First-principles data

Compound; System; Functional; Remark; Smallest pseudocubic lattice constant [Å]; Intermediate pseudocubic lattice constant [Å]; Longest pseudocubic axis [Å]
monoclinic (P21/c) HfO2 with Y on 12.5% of the cation sites, Ge on 6.25% of the cation sites and compensating vacancies on 3.12% of the O sites; stress-free, one quasi-random Hf26Y4Ge2O62 cell; HSE; not checked against measurements; 5.166; 5.178; 5.321
(Zn, Mo):ZrO2, antipolar orthorhombic Pbca, Zn/(all cations) = 6.25%, Mo/(all cations) = 6.25%; relaxed lattice parameters and positions (zero stress), one Zr28Zn2Mo2O64 SQS, no configurational averaging; LDA; not checked against measurements; 4.964; 5.018; 5.186
antipolar orthorhombic (Pbca) ZrO2 with N on 3.12% of the anion sites and F on 3.12% of the anion sites; stress-free, Zr32O60N2F2 cell; r²SCAN; not checked against measurements; 5.057; 5.115; 5.269
P42/nmc tetragonal HfO2 containing 3.12% strontium and 6.25% niobium on the metal sites; relaxed lattice parameters and positions (zero stress), one Hf29Nb2SrO64 SQS, no configurational averaging; r²SCAN; "not checked against measurements; the tetragonal cell is distorted, and is tetragonal only on average"; 5.091; 5.097; 5.171
(Mg, Ta):Hf0.5Zr0.5O2, antipolar orthorhombic Pbca, Mg/(all cations) = 3.12%, Ta/(all cations) = 6.25%; relaxed lattice parameters and positions (zero stress), one Zr15Hf14Ta2MgO64 SQS, no configurational averaging; LDA; not checked against measurements; 4.955; 5.007; 5.182
orthorhombic Pca2₁ Hf0.5Zr0.5O2; coherent with the (101) plane of the polar phase at +2% biaxial strain, in its own most stable orientation, one SQS supercell (Hf16Zr16O64); LDA; not checked against measurements; 5.024; 5.097; 5.203
P21/c Hf0.5Zr0.5O2 with 18.8% of the cations replaced by Pr, charge-balanced by O vacancies at 4.69% site concentration; relaxed lattice parameters and positions (zero stress), one Hf13Zr13Pr6O61 SQS, no configurational averaging; GGA-PBEsol; "not checked against measurements; the monoclinic phase is strongly distorted"; 5.219; 5.254; 5.364
(Y, P):HfO2, antipolar orthorhombic Pbca, Y/(all cations) = 3.12%, P/(all cations) = 3.12%; relaxed lattice parameters and positions (zero stress), one Hf30YPO64 SQS, no configurational averaging; LDA; not checked against measurements; 4.955; 5.026; 5.193
t-phase ZrO2 (P42/nmc) doped with 6.25% Al (cation-site basis) and 3.12% H (anion-site basis); relaxed lattice parameters and positions (zero stress), one Zr30Al2O62H2 SQS, no configurational averaging; HSE; "not checked against measurements; the tetragonal cell is distorted, and is tetragonal only on average"; 5.064; 5.066; 5.220